Computed values

Q: What does r²SCAN give for TaRu3 in P-6m2, #187?
A: The sum of the elastic compliance constants s11 and s12 at 0 K is 1.79 1/TPa, the S13 at 0 K is -0.56 1/TPa and the S33 at 0 K is 2.22 1/TPa.

Task: estimate the r²SCAN result for Tl4V2O7 in P-3m1, #164.
Answer: Tl-projected mean phonon frequency 50 cm-1, V-projected mean phonon frequency 405 cm-1 and O-projected mean phonon frequency 379 cm-1

Q: What does r²SCAN give for Ca2LaNbO6 in Pc, #7 (at a temperature of 300 K)?
A: The lattice thermal conductivity κ_L is 1.6 W/m·K, the lattice thermal conductivity κ_pure of isotopically pure material is 1.6 W/m·K, the κ_lat (grain size 100 nm) is 1.4 W/m·K, the thermal diffusivity α (lattice only) is 0.65 mm²/s, the isochoric heat capacity per unit volume is 2.46 MJ/(m³ K) and the heat-capacity-weighted mean anharmonic linewidth relative to frequency (%) is 5.6.

Task: estimate the r2SCAN+U+rVV10 result for Mn(H2PO4)2·2H2O in P2_1/c, #14.
Answer: high-frequency edge of the phonon DOS 3415 cm-1, highest long-wavelength LO phonon frequency ω_LO 3415 cm-1, average phonon frequency 926 cm-1, Debye temperature θ_D from the average phonon frequency 1776 K, maximum phonon gap width Δω_max 1127 cm-1 and vibrational energy at 0 K 172.1 meV atom⁻¹

Task: estimate the r2SCAN + spin-orbit coupling result for holes in InGa2AlO6 in C2/c.
Answer: S (600 K, doping 1e+18 cm⁻³) 763 μV/K, S (600 K, doping 1e+19 cm⁻³) 564 μV/K, S (600 K, doping 1e+20 cm⁻³) 366 μV/K and S (600 K, doping 1e+21 cm⁻³) 168 μV/K

Task: estimate the r2SCAN+U result for CoMn(PO4)2 in P2_1/m, #11.
Answer: P a-axis RMS displacement at 298 K 0.072 Å, rms vibrational amplitude of P in the b direction at 298 K 0.069 Å, u_rms of P along c at 298 K 0.064 Å, O a-axis RMS displacement at 298 K 0.085 Å, rms vibrational amplitude of O in the b direction at 298 K 0.091 Å and u_rms of O along c at 298 K 0.085 Å

Q: What does r2SCAN+rVV10 give for CsHoZnTe3 in Cmcm?
A: The one-dimensional r.m.s. amplitude of vibration of cesium atoms at 0 K is 0.051 Å, the one-dimensional r.m.s. amplitude of vibration of holmium atoms at 0 K is 0.038 Å, the one-dimensional r.m.s. amplitude of vibration of zinc atoms at 0 K is 0.051 Å and the one-dimensional r.m.s. amplitude of vibration of tellurium atoms at 0 K is 0.041 Å.

Q: What does r²SCAN give for In7S10 in R32, #155?
A: The refractive index n_⊥ for polarisation normal to c is 2.297 and the refractive index for light polarized along the c axis is 2.392.

Q: What does HSE06 + spin-orbit coupling give for Bi2OSe2 in Cmc2_1, #36?
A: The undoped Seebeck coefficient at 600 K in the density-of-states scattering model is -630 μV/K and the undoped Seebeck coefficient at 900 K in the density-of-states scattering model is -433 μV/K.

Q: What does r²SCAN give for K2PbO3 in P6_3/mcm, #193?
A: The Fröhlich α (electrons) is 1.64, the electron-polaron binding energy E_b is 87 meV, the electron polaron effective mass is 0.55 m_e and the average energy of the polar longitudinal-optic modes is 52 meV.

Q: What does r2SCAN+rVV10 give for Na2TcBr6 in P21/c?
A: The Br a-axis RMS displacement at 298 K is 0.159 Å, the rms vibrational amplitude of Br in the b direction at 298 K is 0.148 Å and the u_rms of Br along c at 298 K is 0.151 Å.

Q: What does r²SCAN give for AgRuO4 in I41/a?
A: The mean atomic volume is 13 A^3/atom.